Computed values

We ran DFT-r2SCAN on ZrVZn4 in F-43m, cubic and found that its formation energy is -0.26 eV/atom.

We ran DFT-r2SCAN on SrScAg2 in P4/mmm, tetragonal and found that its formation energy is -0.21 eV/atom.

We ran r2SCAN+rVV10 on C13H12BF2N3 in P-1, triclinic and found that its formation energy is -0.29 eV/atom.

We ran DFT-r2SCAN on NaLi2NpS4 in I-4m2, tetragonal and found that its formation energy is -1.49 eV/atom.

We ran DFT-r2SCAN on Y3Ru2Hg in P4/mmm and found that its formation energy is -0.45 eV/atom.

When RbThTcN4 in P21/m, monoclinic is calculated with DFT-r2SCAN, the formation energy is -0.80 eV/atom.

We ran DFT-r2SCAN on LaFeC in C2/m, monoclinic and found that its formation energy is -0.11 eV/atom.

We ran r2SCAN+U on La3CoO7 in Cmcm and found that its formation energy is -2.80 eV/atom.

When Nb4Mo2Sn3C3 in C2/c is calculated with DFT-r2SCAN, the formation energy is -0.32 eV/atom.

We ran DFT-r2SCAN on Ti2FeRh5B2 in P4/mbm, tetragonal and found that its formation energy is -0.65 eV/atom.

When CaBi3O6 in R-3, rhombohedral is calculated with DFT-r2SCAN, the formation energy is -1.56 eV/atom.

We ran DFT-r2SCAN on TiPd14Sn in P4/mmm and found that its formation energy is -0.30 eV/atom.